DFT results

TaNbO5 (C2/m) by SevenNet-l3i5 (machine-learned potential) -> energy of mixing from Ta2O5 and Nb2O5 in the Cmmm structure -1.570 meV/atom